- CdK<sub>2</sub>O<sub>4</sub>Pb (P2/m, #10): DFT-PBEsol energy of formation -1.3 eV per atom
- Cd<sub>3</sub>MgS<sub>3</sub>Se (P3m1, #156): DFT (LDA) (remark: doubtful: it includes the strain energy of another functional's geometry) energy of formation -0.8 eV per atom
- AuCNb<sub>2</sub> (R3m, #160): DFT-r2SCAN energy of formation -0.5 eV per atom
- Br<sub>2</sub>Cl<sub>4</sub>Cs<sub>2</sub>Hf (C2/m, #12): DFT (LDA) (remark: doubtful: it includes the strain energy of another functional's geometry) energy of formation -2.1 eV per atom